Simulation summary

Re₃Fe₂Si₃ (space group P6₃/mcm, hexagonal), (101̄0) surface plane
functional: r²SCAN
WF: 4.8 eV

AgSc₇Hf₁₆N₁₆ (space group Fmmm, orthorhombic)
functional: r²SCAN
bulk modulus B: 171 GPa

BiAsSe₃ (space group R3m, rhombohedral), (011̄8) surface plane
functional: r2SCAN+D4
surface energy per unit area: 0.3 J/m^2

LaSc₇Al₂₄N₃₂ (space group Cmm2, orthorhombic)
functional: r2SCANh
ΔHf: -1.5 eV atom⁻¹

ZnBeGe₂N₄ (space group I4̄, tetragonal)
functional: derived from a search for surface states (r2SCAN)
remark: may differ on a face or cut of like energy
surface-to-bulk band gap ratio (semilocal DFT): 75 %

Ga₂SnTe (space group I4̄2d, tetragonal)
functional: G0W0 with spin-orbit coupling
computed E_gap: 0.4 eV

SrZn(SO₃)₂ (space group P2₁/c, monoclinic)
functional: r²SCAN
crystallographic density Dx: 3.32 g/cm^3
formation energy with respect to competing phases: 161 meV per atom
cohesive energy per atom: 4.48 eV atom⁻¹

CoZn₃ (space group I4/mmm, tetragonal), (001) surface plane
functional: r²SCAN
surface energy per unit area: 1.5 J/m^2

ordered CdTe₀.₂₅Se₀.₇₅ (space group I4̄2m, tetragonal), (102) surface plane
functional: r²SCAN
non-dissociative H₂ adsorption energy with the r2SCAN functional: -0.05 eV

ZrFe6Ge4 (space group R-3m)
functional: r²SCAN
bulk modulus B: 148 GPa

Cd₅OS₄ (space group I4̄m2, tetragonal)
functional: HSE
ΔHf: -0.8 eV atom⁻¹

Sr₂SiTe₂Se₂ (space group P2₁/m, monoclinic)
functional: r²SCAN
crystallographic density Dx: 4.72 g/cm^3
formation energy with respect to competing phases: 2 meV per atom
cohesive energy per atom: 3.96 eV atom⁻¹

TiGeTe₄ (space group P2/m, monoclinic), scheme: MBD-FI, parts: layers
functional: HSE06+TS (on r2SCAN+rVV10's structures, with its gain from restacking)
E_exf (HSE06+TS): 21.41 meV Å⁻²

MnVO₄ (space group Imma, orthorhombic)
functional: HSE
computed E_gap: 2.5 eV

Li₂SrI₄ (space group C2/m, monoclinic), (311̄) surface plane
functional: r2SCAN+rVV10
surface energy per unit area: 0.2 J/m^2

Y₅ThN₄ (space group C2/m, monoclinic)
functional: r²SCAN
ΔHf: -1.5 eV atom⁻¹